First-principles data

Within hybrid DFT (HSE06), Ga₃AlBN₅ [R3m] is found to have a calculated energy band gap of 3.82 eV. Within DFT-LDA, HfTiSi [P4/nmm] is found to have a volume per atom of 16.3 Å³ per atom. Within DD-RSH-CAM, InGa2P2As [I-4m2] (at 3 GPa) is found to have a calculated minimum direct band gap of 1.766 eV. Sr2Au3Sn [R-3m] was studied in DFT (r2SCAN), where its volume per atom equals 24.1 Å³ per atom. Within DFT (r2SCAN), Hf₂ZrWN₄ [Pmm2] is found to have a volume per atom of 11.2 Å³ per atom. Within revPBE0, MgCd₂S₃ [I-4m2] is found to have a calculated energy band gap of 3.55 eV. sodium hexafluorotantalate (NaTaF₆) [Fm-3m] was studied in SCAN, where its ΔEf equals -3.43 eV atom⁻¹. BaSrHf₃Se₈ [Cm] was studied in DFT (r2SCAN), where its volume per atom equals 30.0 Å³ per atom. Within hybrid DFT (HSE06), SrBi2O6 [P-31m] (+1.5% biaxial strain in the (10-10) plane) is found to have a calculated energy band gap of 2.88 eV. Experiment gives unstrained SrBi2O6 (P-31m) an optical gap of 2.0 eV (diffuse reflectance). Within MS-B86bl, yttrium orthoniobate (YNbO₄) [P2/c] is found to have a me* of 2.00 mₑ. Ti₃HfAl₂C₂ [P3m1] was studied in PET-OMat-S (machine-learned potential), where its volume per atom equals 14.7 Å³ per atom. Within mBEEF, Hg₆S₅Se [P31m] is found to have a calculated energy band gap of 0.00 eV.